DFT results

1. V2IrCo2 intermetallic [P4/mbm]: PET-OMat-S (machine-learned potential) shear modulus (Hill average) 88.88 GPa, Young's modulus (Hill average) 236.7 GPa, elastic constant C11 349.6 GPa, elastic constant C12 207.8 GPa, elastic constant C13 165.3 GPa, elastic constant C33 336.2 GPa
2. Ga4ZnAs4S [R3m]: MACE-MPA-0 (machine-learned potential) shear modulus (Hill average) 33.06 GPa, Young's modulus (Hill average) 84.95 GPa, elastic constant C11 117.8 GPa, elastic constant C12 43.95 GPa, elastic constant C13 35.01 GPa, elastic constant C33 128.1 GPa
3. V2Pd3 intermetallic [Cmcm]: MACE-MPA-0 (machine-learned potential) shear modulus (Hill average) 43.24 GPa, Young's modulus (Hill average) 118.1 GPa, Poisson's ratio (Hill average) 0.366, longitudinal speed of sound in a polycrystal 4.616 km/s, transverse speed of sound in a polycrystal 2.123 km/s, elastic Debye temperature 291.5 K
4. IrCo3Ni intermetallic [Cm]: PET-OMat-S (machine-learned potential) shear modulus (Hill average) 111.0 GPa, Young's modulus (Hill average) 283.8 GPa, Poisson's ratio (Hill average) 0.278, longitudinal speed of sound in a polycrystal 5.499 km/s, transverse speed of sound in a polycrystal 3.050 km/s, elastic Debye temperature 443.0 K
5. CrMn2Ni5 intermetallic [I4/mmm]: MEAM (force field) shear modulus (Hill average) 65.34 GPa, Young's modulus (Hill average) 174.4 GPa, elastic constant C11 280.5 GPa, elastic constant C12 102.7 GPa, elastic constant C13 145.6 GPa, elastic constant C33 232.9 GPa
6. Ta3Mo8 intermetallic [C2/m]: PET-MAD-S 1.6 (machine-learned potential) shear modulus (Hill average) 92.72 GPa, Young's modulus (Hill average) 237.4 GPa, Poisson's ratio (Hill average) 0.280, longitudinal speed of sound in a polycrystal 5.000 km/s, transverse speed of sound in a polycrystal 2.762 km/s, elastic Debye temperature 361.6 K
7. TaW5Au2 intermetallic [P-4m2]: EAM (force field) shear modulus (Hill average) 112.8 GPa, Young's modulus (Hill average) 300.8 GPa, highest zone-centre vibration of the computed cell 257.9 cm⁻¹, energy of mixing from W3Au and Ta3Au in the Pm-3n structure -5.940 meV/atom, Poisson's ratio (Hill average) 0.333, longitudinal speed of sound in a polycrystal 5.015 km/s
8. ZrBi3Ag2NaS8 [C2/m]: MACE-MPA-0 (machine-learned potential) shear modulus (Hill average) 14.94 GPa, Young's modulus (Hill average) 40.27 GPa, highest zone-centre vibration of the computed cell 274.9 cm⁻¹, energy of mixing from Ag3Bi3ZrS8 and Na3Bi3ZrS8 in the R-3m structure 2.324 meV/atom, Poisson's ratio (Hill average) 0.348, longitudinal speed of sound in a polycrystal 3.404 km/s
9. tantalum niobium oxide TaNbO5 [Cm]: PET-OMat-S (machine-learned potential) shear modulus (Hill average) 23.02 GPa, Young's modulus (Hill average) 62.05 GPa, energy of mixing from Nb2O5 and Ta2O5 in the C2/m structure 2.493 meV/atom, Poisson's ratio (Hill average) 0.348, longitudinal speed of sound in a polycrystal 4.692 km/s, transverse speed of sound in a polycrystal 2.267 km/s
10. ordered Al0.5In0.5O [I4mm]: DFT (r2SCAN) shear modulus (Hill average) 43.05 GPa, Young's modulus (Hill average) 115.0 GPa, energy of mixing from InO and AlO in the I4/mmm structure -37.52 meV/atom, Poisson's ratio (Hill average) 0.335
11. AgGe2As3 [Cc]: SevenNet-0 (machine-learned potential) shear modulus (Hill average) 7.85 GPa, Young's modulus (Hill average) 22.43 GPa, highest zone-centre vibration of the computed cell 219.7 cm⁻¹, Poisson's ratio (Hill average) 0.428, longitudinal speed of sound in a polycrystal 3.458 km/s, transverse speed of sound in a polycrystal 1.223 km/s
12. BaSrPt2In4 intermetallic [P-1]: SevenNet-l3i5 (machine-learned potential) shear modulus (Hill average) 12.44 GPa, Young's modulus (Hill average) 33.78 GPa, highest zone-centre vibration of the computed cell 122.7 cm⁻¹, energy of mixing from BaPtIn2 and SrPtIn2 in the Cmcm structure 6.697 meV/atom, Poisson's ratio (Hill average) 0.357, longitudinal speed of sound in a polycrystal 2.578 km/s
13. Rh2LaSi2N [I4/mmm]: PET-OMat-S (machine-learned potential) shear modulus (Hill average) 71.33 GPa, Young's modulus (Hill average) 186.0 GPa, elastic constant C11 214.3 GPa, elastic constant C12 123.1 GPa, elastic constant C13 113.7 GPa, elastic constant C33 308.1 GPa
14. Mg3YCu3 intermetallic [P63/m]: PET-MAD-S 1.6 (machine-learned potential) shear modulus (Hill average) 20.28 GPa, Young's modulus (Hill average) 53.75 GPa, elastic constant C11 60.81 GPa, elastic constant C12 33.51 GPa, elastic constant C13 53.05 GPa, elastic constant C33 104.0 GPa
15. NaTaOCl4 [C2/m]: optB88-vdW shear modulus (Hill average) 17.78 GPa, Young's modulus (Hill average) 45.51 GPa, Poisson's ratio (Hill average) 0.280
16. ZnCd2Hg2Se2Te3 [Cm]: Stillinger-Weber (force field) shear modulus (Hill average) 20.29 GPa, Young's modulus (Hill average) 53.50 GPa, highest zone-centre vibration of the computed cell 287.5 cm⁻¹, energy of mixing from Cd3Hg2Se2Te3 and Zn3Hg2Se2Te3 in the Cm structure 9.112 meV/atom, Poisson's ratio (Hill average) 0.318, longitudinal speed of sound in a polycrystal 3.358 km/s